Calculated properties

r2SCAN+rVV10 with HSE06 band edges gives monoclinic Ag2SiS3(001) with a monoclinic LuNbO4(110) overlayer a valence-band edge of LuNbO4 above that of Ag2SiS3 of -1.50 eV and a conduction-band edge of LuNbO4 above that of Ag2SiS3 of 1.20 eV.

r2SCAN+rVV10 gives Al3Sc(111) deposited on Mg-terminated KMgF3(001) (remark: this method failed a lab check: a work of adhesion's change between two substrates) an ideal work of separation (W_sep) of 0.54 J/m², a work of adhesion (capped at twice the metal surface energy) of 0.54 J/m² and a Young contact angle θ_Y of 130 deg.

HSE06+SOC predicts that the junction between In0.4375Ga0.5625As0.4375Sb0.5625 and InAs, (001) orientation, at the in-plane lattice constant of GaSb has a conduction-band edge of InAs above that of In0.4375Ga0.5625As0.4375Sb0.5625 of -0.400 eV, a valence-band edge of In0.4375Ga0.5625As0.4375Sb0.5625 above that of InAs of 0.379 eV, a calculated band gap E_g of In0.4375Ga0.5625As0.4375Sb0.5625 of 0.284 eV and a calculated band gap E_g of InAs of 0.263 eV.

r2SCAN meta-GGA gives an Y3Si5/SiGe(001) Schottky junction a specific interface energy γ_i of 0.66 J/m².